Simulation summary

We ran HSE on La on Hf's site in HfO2 (space group Pca21) (charge 0, spin 1/2, about C1 symmetry, nucleus: Hf with 7 O at 2.02 to 2.25 Å, 2.1 Å from the atom with the most spin, mean of 2 alike) (remark: a lower, rearranged state exists; the electron may be partly the host's own; the isotropic part lacks core polarization) and found that its isotropic hyperfine coupling constant of ¹⁷⁷Hf is -24.7 MHz and its axial part (A∥ − A$_{iso}$)/2 of the ¹⁷⁷Hf hyperfine tensor is -0.96 MHz.
When a pair made of H at an interstitial site and Mg incorporated on the Hf sublattice in ordered Hf$_{0.5}$Zr$_{0.5}$O$_2$ (space group Pc) (polar orthorhombic phase, Hf and Zr in alternate (001) planes, charge 0, spin 1/2, about C1 symmetry, nucleus: Hf with 7 O at 2.02 to 2.27 Å, 2.27 Å from the atom with the most spin) is calculated with r2SCAN on HSE06 geometries (remark: this charge is never the stable one; the isotropic part lacks core polarization), the isotropic hyperfine coupling constant of ¹⁷⁷Hf is -15.1 MHz and the axial part (A∥ − A$_{iso}$)/2 of the ¹⁷⁷Hf hyperfine tensor is -0.52 MHz.